Computed values

NbW (Cmmm), (100) face, 8.0 Å film by DFT (PBEsol) → density of states within about 0.2 eV of the Fermi level 0.993 states/eV per atom
Mn3Ge (P63/mmc), (0001) surface, 8.2 Å film by DFT (PBEsol) (remark: doubtful) → density of states within about 0.2 eV of the Fermi level 1.381 states/eV per atom
D03 Mn3Si by DFT (PBEsol) (remark: doubtful) → density of states within about 0.2 eV of the Fermi level 0.927 states/eV per atom, mean Fermi velocity 1.813 10⁵ m/s, spin polarisation near the Fermi level 77.22 %, largest spin moment on one atom 2.197 μB; vs experimental value: ordered moment 0.19 μB (DO3, for Mn, A,C site)
hexagonal close-packed Rh, (0001) face, 6.5 Å film by rSCAN → density of states within about 0.2 eV of the Fermi level 1.980 states/eV per atom
InSn (C2/m), (010) face, 10.1 Å film by DFT (PBE) → density of states within about 0.2 eV of the Fermi level 0.521 states/eV per atom
HfCoNiSi2 (I-4m2), (100) face, 7.5 Å film by DFT (PBE) → density of states within about 0.2 eV of the Fermi level 0.783 states/eV per atom
WMoC (P21212), (001) face, 12.0 Å film by DFT (PBEsol) → density of states within about 0.2 eV of the Fermi level 0.582 states/eV per atom
TiRuGe, film with its surfaces parallel to the (001) planes, about 12 Å thick (on the ordered crystal's own axes) by DFT (PBEsol) → density of states within about 0.2 eV of the Fermi level 0.471 states/eV per atom
epsilon-TaN (P-62m), (10-10) face, 6.0 Å film by DFT (PBE) → density of states within about 0.2 eV of the Fermi level 0.557 states/eV per atom
Fe2P-type Pt2Ge (P-62m) by DFT (PBE) → density of states within about 0.2 eV of the Fermi level 0.200 states/eV per atom
4H-Ag (P63/mmc), (0001) surface, 11.9 Å film by RPBE → density of states within about 0.2 eV of the Fermi level 0.294 states/eV per atom
B2 RuZr, (110) face, 11.4 Å film by DFT (PBE) → density of states within about 0.2 eV of the Fermi level 0.677 states/eV per atom
Ti2NbN3 (Immm), (010) face, 8.6 Å film by DFT (PBEsol) → density of states within about 0.2 eV of the Fermi level 0.523 states/eV per atom
Cu2As (P4/nmm), (001) face, 11.9 Å film by LDA (VWN) → density of states within about 0.2 eV of the Fermi level 0.423 states/eV per atom
TaW2N3 (P-62m), (10-10) face, 17.3 Å film by DFT (PBE) → density of states within about 0.2 eV of the Fermi level 0.481 states/eV per atom
TaSi (P63/mmc), (0001) face, 9.8 Å film by DFT (PBE) (remark: doubtful) → density of states within about 0.2 eV of the Fermi level 0.424 states/eV per atom